Calculated properties

At the optB88-vdW level, a neutral Ta interstitial in Ta2Nb2MoP5 in P-6m2 (30-atom cell, from the pure elements) (remark: doubtful: it includes the strain energy of another functional's geometry) shows a defect formation enthalpy ΔH_f of 7.32 eV. At the DFT-PBEsol level, a neutral Co-on-Ir antisite in IrCo₃Si₂ in Pmc2₁, no. 26 (24-atom supercell, referenced to the pure elements) shows a defect formation enthalpy ΔH_f of 0.02 eV. According to PET-OMat-S (machine-learned potential), a neutral In vacancy (site 3 of 3) in InGaSb2 in Pm (24-atom cell, from the pure elements) has a defect formation enthalpy ΔH_f of 1.96 eV. According to SOGGA, a neutral N-site vacancy (3-fold site) in LiSr₂Fe₂N₃ in C2/c, no. 15 (32-atom supercell, referenced to the pure elements) (remark: doubtful: it includes the strain energy of another functional's geometry) has a defect formation enthalpy ΔH_f of 2.71 eV. At the r²SCAN+D3(BJ) level, a neutral Cl-site vacancy in AlCl₃ in R-3, no. 148 (32-atom host supercell, Al-rich regime) shows a defect formation enthalpy ΔH_f of 1.93 eV. According to SevenNet-0 (machine-learned potential), a neutral Al-on-P antisite (site 2 of 4) in Al₂PAs in R3m, no. 160 (48-atom supercell, referenced to the pure elements) has a defect formation enthalpy ΔH_f of 2.73 eV. According to DFT (LDA), a neutral O-site vacancy (site 1 of 9) in GaAlO₃ in Cm, no. 8 (30-atom supercell, referenced to the pure elements) (remark: doubtful: it includes the strain energy of another functional's geometry) has a defect formation enthalpy ΔH_f of 5.03 eV. At the SevenNet-l3i5 (machine-learned potential) level, the neutral H interstitial in TaRhCu₄ in F-43m, no. 216 (24-atom supercell, referenced to the pure elements) shows a defect formation enthalpy ΔH_f of 0.30 eV. At the DFT-r2SCAN level, a neutral As-site vacancy in InAl₃As₂Sb₂ in Cmm2, no. 35 (32-atom supercell, referenced to the pure elements) shows a defect formation enthalpy ΔH_f of 3.63 eV. According to PET-MAD-S 1.6 (machine-learned potential), a neutral As vacancy in Mg4As3 in I-43d (56-atom cell, Mg-rich) has a defect formation enthalpy ΔH_f of -1.76 eV. At the DFT-PBEsol level, a neutral native S interstitial in La₂NiS in Cmcm, no. 63 (32-atom supercell, referenced to the pure elements) (remark: doubtful: it relaxed to a cell whose proportions differ from the given one's by over 8%) shows a defect formation enthalpy ΔH_f of -2.73 eV. According to DFT (LDA), a neutral native Te interstitial in Sc₅Te₂ in Cmcm, no. 63 (28-atom host supercell, Sc-rich regime) (remark: doubtful: it includes the strain energy of another functional's geometry) has a defect formation enthalpy ΔH_f of 4.04 eV. At the DFT (LDA) level, a neutral P-on-Ga antisite (next to 1 N) in Ga₂Al₂N₃P in R3m, no. 160 (32-atom supercell, referenced to the pure elements) (remark: doubtful: it includes the strain energy of another functional's geometry) shows a defect formation enthalpy ΔH_f of 0.54 eV. According to DFT-HSE06, a neutral Au interstitial in Ba2Au3Sn4As in P-4m2 (30-atom cell, from the pure elements) (remark: doubtful: it includes the strain energy of another functional's geometry) has a defect formation enthalpy ΔH_f of 0.47 eV. According to rev-vdW-DF2, a neutral Mo-site vacancy (site 1 of 2) in Cr₃WMo₂C₆ in P3m1, no. 156 (48-atom supercell, referenced to the pure elements) (remark: doubtful: it includes the strain energy of another functional's geometry) has a defect formation enthalpy ΔH_f of 5.72 eV. At the MACE-MPA-0 (machine-learned potential) level, the neutral Li interstitial in zincblende MgS (54-atom host supercell, Mg-rich regime) shows a defect formation enthalpy ΔH_f of -0.65 eV.